DFT results

Formula & Case & Method & Remark & Transition-state energy relative to the separately adsorbed reactants [eV] \\
\hline
the reaction CH3OH* + F* → CH3O* + HF* on Ir(211) precovered with 12.8 F per nm² & 1.09 nm² cell & rev-vdW-DF2 & this method missed its lab check on clean surfaces' barriers; the layer rearranges into a higher form than its reference, and a lower one may exist; the top lies below the separated reactants or products & 0.64 \\